Calculated properties

a 2-atom Mo cluster on monolayer h-BN (lowest form found, unreacted with the surface) was studied in HSE06+D3(BJ)//r²SCAN+rVV10 (remark: the same calculation in r2SCAN+rVV10 missed its lab check; the flat form isn't level), where its Eb/n relative to isolated adatoms (positive = attractive) equals 1.15 eV, its energy cost of splitting off one atom as an isolated adatom equals 2.31 eV and its per-atom atomization energy of the supported cluster, to free atoms and the bare surface equals 1.53 eV.
the aqueous [NbO(HPO₄)(OH)₂(H₂O)]⁻ ion (distorted octahedral, singlet, ligand bound by 2 phosphoryl O, protonated at phosphoryl O; ligand, in any protonation state: phosphate) was studied in ωB97M-V/SMD//B3LYP-D4 with no outer waters, where its highest occupied MO energy equals -10.514 eV, its LUMO energy (may be a diffuse state) equals 0.726 eV, its continuum-model energy of solvation equals -337.1 kJ mol⁻¹ and its dipole moment μ about the centre of mass equals 14.43 D.
Within ωB97M-V//r²SCAN+rVV10, the ligand transfer F* + SiHCl(CH3)2 → Cl* + SiHF(CH3)2, which hands Cl to a top Si atom (originally bonded to 3 O and 1 F) on F-covered amorphous SiO₂ (4.1 F atoms/nm²) (1.45 nm² cell) (remark: r2SCAN+rVV10 missed its lab check on barriers; one patch of a glass that a learned potential made) is found to have an Ea from the adsorbed state of 1.82 eV, a transition-state energy relative to the separated reactants of 1.31 eV, a backward barrier from the adsorbed product state of 1.54 eV and an effective barrier including desorption, defined as the largest rise from any state to a later state of 1.82 eV.
Within r²SCAN-D4/SMD//B3LYP-D4, the aqueous cleavage of the Ge-F bond of [GeF5-F]²⁻ by water (3 further explicit waters, in pure water, dissociative path) (remark: this method missed its lab check; continuum solvation is poor at so high a charge) is found to have a Gibbs free energy of the reactant complex relative to the separated reactants at 25 °C of 0.0 kJ mol⁻¹, a Gibbs energy of the first transition state relative to the separated reactants (Ge-F breaks, 25 °C) of 85.3 kJ/mol, a Gibbs free energy of the intermediate (bond cleaved, nothing in its place) relative to the separated reactants at 25 °C of 82.8 kJ mol⁻¹ and a ΔG of the product complex vs. separated reactants (25 °C) of 20.1 kJ mol⁻¹.
The reaction HfCl4 → HfCl3* + Cl* at a full inhibitor layer of hexanethiol (bound by HexSH → C6H13S* + ½ H2; 6.1 per nm²) on clean W(110) surface (1.48 nm² cell) was studied in r²SCAN+rVV10 (remark: not checked against measurements; the inhibitors move aside, over an unknown barrier), where its ΔE, separated reactants → adsorbed products equals 1.03 eV.
An O atom (bonded to 1 In, 1 Ga and 1 Zn; to 1 In, 1 Ga and 2 Zn without the defect; 2.33 Å from the defect) at an O vacancy holding one H (charge +1; as H on metal; the missing O was bonded to 1 In, 2 Ga and 1 Zn; nearest metals Ga at 1.7 Å, In at 2.5 Å, Ga at 2.6 Å, Zn at 2.7 Å and Ga at 3.4 Å) in underdense amorphous InGaZnO₄ of density 5.53 g/cm³ was studied in r²SCAN (remark: not checked against measurements; a learned potential made the glass; without the cell's charged background, about 0.2 eV higher per unit of positive charge; with the core hole its sign may differ), where its O 1s XPS binding energy shift (initial-state approximation) referenced to the mean of all O sites in the defect-free film equals -0.27 eV and its O 1s binding energy shift in the initial-state approximation, relative to the same atom without the defect equals -0.12 eV.
A surface Mo atom (bonded to 10 Mo, and to C of the adsorbate; level with the adsorbate-free surface's top heavy atom; one of 3 alike) beside the adsorbed product of the step AlMe3 → AlMe2* + Me* on bare Mo(110) (coverage 0.89 per nm²) was studied in r²SCAN on r²SCAN+rVV10 geometries (remark: the product may have lower forms), where its Bader charge on Mo in the ground state equals 0.14 e, its final-state Bader charge of Mo, including the core-hole charge equals -0.30 e and its spread of the Mo 3d5/2 initial-state shifts across like atoms (highest minus lowest) equals 0.07 eV.
the 180° domain wall on (21-30) in wurtzite CdSe (an IDB* with a kink every 2½ cells, whose step moves those kinks, at +3% biaxial strain across the polar axis) was studied in r²SCAN+rVV10, where its mean Cd bond length inside a domain equals 2.673 Å, its mean bond length dav of Cd in the domain-wall layer equals 2.678 Å and its d_mean(Cd) at the domain-wall-motion transition state equals 2.693 Å.
Within r²SCAN with HSE06 band edges, an Ir substitutional on Al in CuAu-I GaAlAs₂ (an ordered alloy) (remark: a lower state may be missing) is found to have a no-phonon line energy for electron trapping by the defect in charge state +1 of 1.08 eV, a lattice reorganization energy λ (e⁻ capture, initial q = +1) of 0.21 eV, a mean energy of the phonons coupled to electron capture by a center of charge +1 of 22 meV, a lower limit on the Huang–Rhys factor for electron capture by a center of charge +1 of 9.8, a classical electron capture barrier for charge state +1 of 0.89 eV and a 300 K emission peak width (FWHM) for capture of a CBM electron by the +1 charge state of 0.25 eV.
Within r²SCAN with semicore states, a Ga atom (bonded to 4 O at 1.83 to 1.89 Å) (the lower in coupling of 2 such) in amorphous Ga2O3 (defect-free, quenched sample 3) (remark: such values missed their lab check; a learned potential made the glass) is found to have a gallium-71 quadrupolar coupling C_Q of -16.8 MHz.
Within r²SCAN+rVV10, P21/c Hf₀.₅Zr₀.₅O₂ with N substituting on 3.12% of anion sites, charge-balanced by O vacancies at 1.56% site concentration (stress-free, one quasi-random Hf16Zr16O61N2 cell) is found to have an effective CN of Hf of 6.6, an average first-shell bond length of Hf of 2.126 Å, an effective CN of Zr of 6.7, an average first-shell bond length of Zr of 2.142 Å, an effective CN of O of 3.4 and an average first-shell bond length of O of 2.135 Å.
Within r²SCAN+rVV10, a C atom (in C7H9Ru; bonded to H, 2 C and Ru; one of 4 alike) of the adsorbed product of the step O-H* + Ru(EtCp)2 → O-Ru(EtCp)* + EtCpH on hydroxylated m-HfO₂(-111) with terminal and bridging OH coverages of 2.3 and 2.3 nm⁻² (coverage 0.76 per nm²) (remark: the product may have lower forms) is found to have a bond distance R(C–H) of 1.08 Å, a lower end of the C–C bond-length range of 1.42 Å, a largest bond length d(C–C) of 1.44 Å, a bond distance R(C–Ru) of 2.14 Å and a height above the topmost non-hydrogen atom of the adsorbate-free surface of 1.6 Å.
Within PBE0-D3(BJ), the gas-phase reaction PH2(tBu) → PH3 + Me2C=CH2 (remark: not checked against measurements) is found to have a one-step enthalpy of the transition state relative to the reactants at 298 K of 262.6 kJ mol⁻¹ and a ΔS‡ (298 K, 1 bar), one step of 15 J/(mol K).
Within r²SCAN-D4//ωB97X-D3(BJ), the reactant complex of the gas-phase reaction HN(CH3)2 + Si(O)(OSiH3)2 → Si(OH)(OSiH3)2(N(CH3)2) (singlet; second reactant: a molecular model of a silanone, which is an Si=O; surface modeled: silica) (remark: not checked against measurements) is found to have a relative enthalpy at 298 K (vs. separated reactants) of -170.6 kJ mol⁻¹.
dissociative electron attachment to gas-phase C₂F₃ yielding CF₂C⁻ + F (parent molecule: trifluorovinyl radical) was studied in PBE0-D3(BJ)//ωB97X-D3(BJ) (remark: not checked against measurements), where its 0 K thermochemical limit for the reaction equals 2.36 eV.
HfCl4 adsorbed on a full inhibitor layer of bis(dimethylamino)dimethylsilane (bound by SiMe2(NMe2)2 + 2 H* → SiC4H13N* + C2H7N; 2.0 per nm²) on W native oxide, modeled as a-WO₃ with 4.1 OH/nm² (1.46 nm² cell) was studied in transition-state theory on r²SCAN+rVV10 (remark: not checked against measurements; one patch of a glass that a learned potential made; other bonds change too; with estimated vibrations), where its Ea(molecular desorption, 250 °C) in the Arrhenius rate law equals 1.34 eV, its log10 A (s⁻¹), molecular desorption, 250 °C equals 17.8, its log10[k_des,mol (s⁻¹)] at 150 °C equals 1.9, its log10[k_des,mol (s⁻¹)] at 250 °C equals 4.9 and its log10[k_des,mol (s⁻¹)] at 350 °C equals 7.0.